DFT results

Calculations on a neutral O vacancy in Ca4Sn4O11 in P1 with r2SCAN yield a M_tot(with vacancy) − M_tot(pristine) of 0.00 Bohr magnetons. Calculations on a neutral O vacancy in NaMn7O12 in Im-3 with r2SCAN yield a M_tot(with vacancy) − M_tot(pristine) of 2 Bohr magnetons. With r2SCAN, we obtain for a neutral Be monovacancy in melilite-type Y2Be2GeO7 a M_tot(with vacancy) − M_tot(pristine) of 0.00 Bohr magnetons. Calculations on a neutral Pd vacancy in Na2Pd3Tl in R-3m with r2SCAN yield a M_tot(with vacancy) − M_tot(pristine) of 0.00 Bohr magnetons. Calculations on a neutral N monovacancy in Zr3TaN2 in Cmcm, orthorhombic with r2SCAN yield a M_tot(with vacancy) − M_tot(pristine) of 0.00 Bohr magnetons. Calculations on a neutral N monovacancy in Hf5Al3N in P6_3/mcm, hexagonal with r2SCAN yield a M_tot(with vacancy) − M_tot(pristine) of 0.00 Bohr magnetons. Calculations on a neutral N vacancy in Zr4TiN5 in I4/m with r2SCAN yield a M_tot(with vacancy) − M_tot(pristine) of 0.00 Bohr magnetons. Calculations on a neutral O monovacancy in CsCuO2 in Cmcm, orthorhombic with r2SCAN yield a M_tot(with vacancy) − M_tot(pristine) of 0.00 Bohr magnetons. With r²SCAN+rVV10, we obtain for a neutral Te monovacancy in PbSnTe2 in R-3m, rhombohedral a M_tot(with vacancy) − M_tot(pristine) of 0.00 Bohr magnetons. Calculations on a neutral Al vacancy in Ba3Al3N5 in P-1 with r2SCAN yield a M_tot(with vacancy) − M_tot(pristine) of 1 Bohr magnetons. Calculations on a neutral N monovacancy in CuTi6N4 in Cmcm, orthorhombic with r2SCAN yield a M_tot(with vacancy) − M_tot(pristine) of 0.00 Bohr magnetons. Calculations on a neutral Se monovacancy in PbCuPdSe3 in P2_12_12_1, orthorhombic with r2SCAN yield a M_tot(with vacancy) − M_tot(pristine) of 0.00 Bohr magnetons.